Computed values

Task: estimate the r2SCAN+D4 result for a neutral Hg vacancy (site 2 of 3) in Cd2Hg3ZnS6 (P3m1) (48-atom cell, from the pure elements) (remark: doubtful).
Answer: defect formation enthalpy ΔH<sub>f</sub> 2.62 eV

Q: What does DFT (PBEsol) give for a (11-20)-oriented surface of Zr<sub>4</sub>RuAlC<sub>2</sub> (P-6m2) (slab thickness = 8.1 Å)?
A: The workfunction is 3.19 eV.

Task: estimate the r2SCAN meta-GGA result for a (010)-oriented surface of La<sub>2</sub>NiAu<sub>2</sub> (C2/m) (slab thickness = 8.0 Å).
Answer: computed energy band gap 0.00 eV

Q: What does DFT (PBEsol) give for La<sub>3</sub>AuS<sub>6</sub> (P-1)?
A: The atomic volume is 24.8 Å3/atom.